formula	space group	theory	remark	result	experiment
Y2ScCS2	P63/mmc	GGA-PBEsol	the magnetic order is undecided	largest atomic magnetic moment 0.08 μB; μ0M 0.02 T; absolute DOS spin polarization at EF 1 %; energy advantage of parallel spin alignment over the best alternative arrangement 1 meV per magnetic atom	-
MoNaF4	P2_1/c, monoclinic	r²SCAN	-	largest atomic magnetic moment 1.13 μB; μ0M 0.00 T; energy advantage of parallel spin alignment over the best alternative arrangement -144 meV per magnetic atom	-
NiCo3Fe4	Im-3m, cubic	r²SCAN	-	largest atomic magnetic moment 3.09 μB; μ0M 2.34 T; absolute DOS spin polarization at EF 67 %; energy advantage of parallel spin alignment over the best alternative arrangement 176 meV per magnetic atom	-
FeLa2N2	I4/mmm, tetragonal	r²SCAN	the magnetic order is undecided	largest atomic magnetic moment 2.38 μB; μ0M 0.00 T; absolute DOS spin polarization at EF 0.00 %; energy advantage of parallel spin alignment over the best alternative arrangement -1 meV per magnetic atom	-
MnGeN2 (manganese germanium nitride)	I-42d, tetragonal	r²SCAN	-	largest atomic magnetic moment 3.81 μB; μ0M 0.00 T; energy advantage of parallel spin alignment over the best alternative arrangement -296 meV per magnetic atom	MnGeN2 (phase not stated): ordered moment 4.8 μB (for Mn, 4.2 K)
W2V2BiSmO12	P2_1, monoclinic	r2SCAN+U	4f moments left out	largest atomic magnetic moment 1.47 μB; μ0M 0.21 T; energy advantage of parallel spin alignment over the best alternative arrangement 2 meV per magnetic atom	-
LiFeAs (lithium iron arsenide)	P4/nmm, tetragonal	r²SCAN	-	largest atomic magnetic moment 2.82 μB; μ0M 0.00 T; absolute DOS spin polarization at EF 0.00 %; energy advantage of parallel spin alignment over the best alternative arrangement -124.4 meV per magnetic atom	-
La2AlI3	P-3m1	r²SCAN	the magnetic order is undecided	largest atomic magnetic moment 0.37 μB; μ0M 0.06 T; absolute DOS spin polarization at EF 11 %; energy advantage of parallel spin alignment over the best alternative arrangement 1 meV per magnetic atom	-
NbHf	Pm-3m, cubic	r²SCAN	-	largest atomic magnetic moment 0.98 μB; μ0M 0.00 T; absolute DOS spin polarization at EF 0.00 %; energy advantage of parallel spin alignment over the best alternative arrangement -24 meV per magnetic atom	-
hexagonal nickel selenide	P6_3/mmc, hexagonal	r²SCAN	-	largest atomic magnetic moment 1.13 μB; μ0M 0.00 T; energy advantage of parallel spin alignment over the best alternative arrangement -179 meV per magnetic atom	-
Cu3NiMnGd	Amm2, orthorhombic	r²SCAN	-	largest atomic magnetic moment 7.21 μB; μ0M 0.47 T; absolute DOS spin polarization at EF 11 %; energy advantage of parallel spin alignment over the best alternative arrangement -116 meV per magnetic atom	-
Co4LaNaP4	P4/mmm, tetragonal	r²SCAN	the magnetic order is undecided	largest atomic magnetic moment 0.58 μB; μ0M 0.19 T; absolute DOS spin polarization at EF 14 %; energy advantage of parallel spin alignment over the best alternative arrangement 0.0 meV per magnetic atom	-
CrB-type CoY	-	r²SCAN	-	largest atomic magnetic moment 1.48 μB; μ0M 0.00 T; absolute DOS spin polarization at EF 0.00 %; energy advantage of parallel spin alignment over the best alternative arrangement -65 meV per magnetic atom	CoY (amorphous): saturation moment per atom 0.3 μB (film, 4.2 K)
MgCu2O4	Fd-3m, cubic	r2SCAN+U	-	largest atomic magnetic moment 1.02 μB; μ0M 0.65 T; energy advantage of parallel spin alignment over the best alternative arrangement 13.2 meV per magnetic atom	-
Mn3Co4As4	R3m	r²SCAN	-	largest atomic magnetic moment 3.46 μB; μ0M 0.00 T; absolute DOS spin polarization at EF 0.00 %; energy advantage of parallel spin alignment over the best alternative arrangement -8 meV per magnetic atom	-
NiNb4Te4	Pbam	r2SCAN+rVV10	the magnetic order is undecided	largest atomic magnetic moment 0.39 μB; μ0M 0.00 T; absolute DOS spin polarization at EF 0.00 %; energy advantage of parallel spin alignment over the best alternative arrangement -4 meV per magnetic atom	-